First-principles data

Task: estimate the MS-B86bl result for Mg₂Pt₅As₂ [P4/mmm, no. 123].
Answer: volume 16.5 Å³/atom

Task: estimate the N12 result for the (10-10) surface of Hf2IrAl3 [P63/mmc] (13.5 Å film) (remark: doubtful: it includes the strain energy of another functional's geometry).
Answer: surface energy 1.95 J/m2

Q: What does GGA-PBEsol give for an Au_Ru center (next to 6 Ru and 8 Ti) in ScTi₂Ru₃ [P4/mmm, no. 123] (1/12 substitution) (remark: doubtful)?
A: The substitution energy is 0.56 eV.

Task: estimate the HSE result for a P_As center (4-fold site) in KCd₂Zn₂As₃ [R3̄m, no. 166] (1/12 substitution).
Answer: calculated widest gap near the Fermi level 0.537 eV and calculated gap between filled and empty levels 0.537 eV

Q: What does MS-PBEl give for a neutral Va_Y center in Y₃PdZn₃Si₂ [P31m, no. 157] (27-atom cell, chemical potentials of the pure elements) (remark: doubtful: it includes the strain energy of another functional's geometry)?
A: The defect formation energy is 3.78 eV.

Task: estimate the GGA-PBEsol result for a neutral Va_Hg center (site 3 of 3) in ordered Hg₀.₃₇₅Zn₀.₆₂₅S [Pm, no. 6] (calculated in a cell of 32 atoms) (remark: doubtful).
Answer: net spin moment of the cell 0.307 μB and largest spin moment on one atom 0.053 μB

Task: estimate the HSE12s result for SrAu₂Ge₂ [P4/nmm, no. 129].
Answer: calculated band gap 0.00 eV

Q: What does HSE give for a sheet of Hf₄ZrSTe₉?
A: The calculated gap between filled and empty levels is 0.000 eV.

Q: What does r²SCAN give for Zr₅C₂N₃ [I4/mmm, no. 139]?
A: The calculated band gap is 0.00 eV.

Task: estimate the GGA-PBEsol result for the (010) face of CaAuInGa [Cmc2₁, no. 36] (d_slab = 10.5 Å).
Answer: density of states within about 0.2 eV of the Fermi level 0.360 states/eV per atom

Task: estimate the r2SCAN+SOC result for a neutral Va_Pt center (5-fold site) in Sr₂Pt₃InGe₄ [P4̄m2, no. 115] (30-atom cell, chemical potentials of the pure elements) (remark: doubtful: it includes the strain energy of another functional's geometry).
Answer: defect formation energy 2.37 eV

Task: estimate the r²SCAN result for a F_C center in B1 HfC (1/16 substitution) (remark: doubtful).
Answer: substitution energy -3.00 eV